Calculated properties

PBEsol predicts that ordered Mg0.4Zn0.6S0.8Te0.2 in R3m, No. 160 has a bulk modulus B of 61 GPa.

HSE06 gives Bi substituting for Te (4-fold site) in K6InTe4Cl in P63mc (1 in 16) a calculated widest gap in the density of states around EF of 1.203 eV, a calculated E_gap (HOMO-LUMO) of 0.865 eV, a net μ_spin per cell of 1 μB and a largest single-site spin moment (m_max) of 0.362 μB.

OFR2 predicts that a neutral Ta vacancy (site 1 of 2) in ZrTa3C4 in I4/mmm (40-atom cell, from the pure elements) (remark: doubtful: it includes the strain energy of another functional's geometry) has a formation energy of 4.6 eV.

PBEsol+DMFT gives CoPt7 in Fm-3m, No. 225 a largest persistent d-electron local moment in the paramagnet of 1.916 μB and a highest instantaneous on-site magnetic moment of the d electrons of 2.021 μB.

MS-B86bl predicts that the (001) surface of ZrPtSi2 in Cmcm (9.8 Å film) (remark: doubtful: it includes the strain energy of another functional's geometry) has a surface energy γ of 1.6 J/m^2.

mBEEF predicts that LaInAl in Pnma, No. 62 has an electronic DOS in a window of about ±0.4 eV centered on the Fermi energy of 0.651 states/eV per atom.

HSE12s predicts that a (100)-cut slab of Ti2In5 (t ≈ 10 Å, outermost In atoms replaced with Ga) has a calculated band gap of 0.0 eV.

r2SCAN+rVV10 gives Fe on the Ti site in 1T-titanium disulfide (11.1% Fe doping) (remark: doubtful: the moment doesn't fit the electron count, so bands are partly filled on this k-mesh) a net μ_spin per cell of 4.249 μB and a largest single-site spin moment (m_max) of 3.457 μB.

PBEsol gives Y3AuAl3Si2(10-10) surface in P-62m, No. 189 (6.0 Å thick layer) a work function φ of 3.1 eV.

N12 gives NbAu2Ag in R3m, No. 160 (remark: doubtful: it includes the strain energy of another functional's geometry) a formation energy per atom of 0.0 eV atom⁻¹.

PBEsol predicts that a neutral vacancy on the In sublattice in ScCoCuIn in F-43m, No. 216 (32-atom cell, chemical potentials of the pure elements) has a formation energy of 3.2 eV.

HSE06 predicts that Cs4H2FBr in Pmmm, No. 47 has an effective mass of electrons of 0.67 mₑ.

HISS predicts that HfTiAuCu(110) surface in P4mm, No. 99 (11.6 Å thick layer) has an electronic DOS in a window of about ±0.2 eV centered on the Fermi energy of 0.479 states/eV per atom.

vdW-DF2 predicts that ordered CaNi2P0.5As1.5 in C222, No. 21 has an electronic DOS in a window of about ±0.4 eV centered on the Fermi energy of 0.657 states/eV per atom.

LDA predicts that TiTa2Ge3Si3(001) surface in C2, No. 5 (6.7 Å thick layer) has a work function φ of 4.6 eV.

BLYP gives a neutral vacancy on the Ag sublattice in AgCu2 in I4/mmm, No. 139 (27-atom host supercell) an electronic DOS in a window of about ±0.4 eV centered on the Fermi energy of 0.264 states/eV per atom.

r2SCAN gives S on the Te site in rock-salt tin telluride in Fm-3m, No. 225 (12.5% S doping) (remark: doubtful: the cells may differ in a second way, such as a distortion that only some of them made, so their differences needn't come from the stated change) a calculated E_gap (HOMO-LUMO) of 0.084 eV.

optPBE-vdW gives V2Fe4Ni3Pt3 in I4/mmm, No. 139 (remark: doubtful: it includes the strain energy of another functional's geometry) a formation energy per atom of -0.2 eV atom⁻¹.

r2SCAN predicts that Hf on the Sc site in ScZnGaAl in Pmmm, No. 47 (substitution level 1/8) has a unit-cell parameter a of 4.017 Å, a lattice parameter b of 4.026 Å, a lattice parameter c of 4.083 Å, an average distance from the dopant site to its 12 nearest neighbors of 2.860 Å and a ΔV/V (per-atom volumes) of -0.351 %.

PET-OMAD-S (machine-learned potential) predicts that Bi on the Ta site in TaPd in P4/nmm, No. 129 (substitution level 1/16) has a substitution energy E_sub of 1.5 eV.

r2SCAN gives VCrFeGa in F-43m, No. 216 (remark: doubtful) a unit-cell parameter a of 5.834 Å.

HSE06 predicts that Ti4CrN5(001) surface in I4/mmm, No. 139 (10.4 Å thick layer) (remark: not the ground state) has a calculated band gap of 0.0 eV.

PBEsol gives a neutral Nb vacancy in NbIrCo4 in F-43m (24-atom cell, from the pure elements) a formation energy of 4.6 eV.

r2SCAN predicts that Ni3CuAl2(100) surface in Cmmm, No. 65 (5.2 Å thick layer) has a work function φ of 4.6 eV.